With r2SCAN+rVV10, we obtain for the etch step (*Si)SiF3 + HCl(g) → *SiH + SiClF3(g) (HCl breaking the last Si-Si back bond; once the site has reacted with 2 HF) on (111) surface of silicon with one H atop every top-layer Si atom (A = 1.15 nm² per surface cell) (remark: other bonds change too; the product probably lies well above its usual form) a ZPVE correction to ΔE_rxn (separated products relative to separated reactants) of 0.06 eV.